Calculated properties

r2SCAN on HSE06 geometries run on AlN (aluminum nitride), pair made of an yttrium dopant on an aluminum site and a beryllium dopant on an aluminum site, charge 0, spin 1/2, about C1 symmetry, nucleus: Al with 4 N at 1.84 to 1.94 Å, 1.94 Å from the atom with the most spin finished: quadrupole coupling eQVzz/h of ²⁷Al = 7.40 MHz, net spin on the atom (in its Voronoi cell) = -0.001 electrons